Compound & Symmetry & Case & Functional & Remark & Result \\
\hline
ZnPS3 & - & sheet & HSE06 hybrid DFT & - & calculated largest E_g near the Fermi energy 4.265 eV; calculated energy separation between the highest filled and lowest empty states 4.265 eV \\
InSn₃Se₄ & P4/mmm & neutral Sn-on-Se antisite defect (Sn_Se) (next to 1 In and 5 Sn), 32-atom cell, from the pure elements & HSE06 hybrid DFT & doubtful: it includes the strain energy of another functional's geometry & E_form 1.72 eV \\
Sn₄Ge₂STe₅ & P3m1 & Sb-for-Te substitution (Sb_Te) (site 5 of 5), 1 in 20 & r2SCAN meta-GGA & doubtful: the cells may differ in a second way, such as a distortion that only some of them made, so their differences needn't come from the stated change & unit-cell edge length a 4.349 angstrom; c-axis lattice parameter 21.86 angstrom \\
LaAgCuGe₂ & I-4m2 & neutral La-site vacancy (V_La), 25-atom cell & HISS & - & density of electronic states g(E) within roughly 0.4 eV on either side of the Fermi level 0.259 states/eV per atom \\
Ir₃Cu₂ & R-3m & (10-11)-oriented surface, 6.9 Å film & CHGNet 0.3.0 (machine-learned potential) & - & E_surf 1.71 J/m2 \\
AgCu₄ & C2/m & (0 0 1)-oriented surface, 12.4 Å film & r2SCAN meta-GGA & - & E_surf 1.75 J/m2 \\
Tl₂Fe₃S₄ & C2/m & - & r²SCAN+rVV10 & - & density of electronic states g(E) within roughly 0.4 eV on either side of the Fermi level 0.704 states/eV per atom \\
Zr₃Ni₄Ge₂Si₂ & C2/m & - & r2SCAN meta-GGA & - & unit-cell edge length a 7.509 angstrom; lattice constant b 12.83 angstrom; c-axis lattice parameter 3.872 angstrom \\